Formula & Space group & System & Theory & Remark & Result \\
\hline
Pd$_{4}$MnTi$_{3}$ & P4/mmm, No. 123 & (001) plane strained biaxially by -2.4% & r2SCAN+rVV10 & - & density of states within about 0.2 eV of the Fermi level 0.547 states/eV per atom \\
GaPd$_{6}$Ba$_{2}$As & R$\bar{3}$m, No. 166 & uniaxially strained by -1% along [0001] & r2SCAN+rVV10 & doubtful: the average over energy may be far from the value at the Fermi level itself, and can even change the other way & density of states within about 0.2 eV of the Fermi level 0.284 states/eV per atom \\
TiMo5Ge2 & P-4m2 & - & SevenNet-0 (machine-learned potential) & - & formation energy -0.4 eV per atom \\
NiRhTa$_{4}$ & I422, No. 97 & - & DFT-r2SCAN & - & lowest optical phonon at the zone centre (negative if imaginary) 85.54 cm⁻¹ \\